First-principles data

Calculations on ordered Hg₀.₅Zn₀.₅S₀.₂₅Te₀.₇₅ (space group Pm) with PBEsol yield a unit cell dimension a of 7.471 angstrom, a unit cell dimension b of 4.319 angstrom and a lattice parameter c of 7.562 angstrom. With PBE, we obtain for a neutral Hf-on-Ga antisite in HfAgGa2 (space group P4/mmm) (32-atom cell) a mean outward relaxation of the nearest neighbours around the defect of 0.027 angstrom and a displacement d_max of the most displaced host atom of 0.123 angstrom.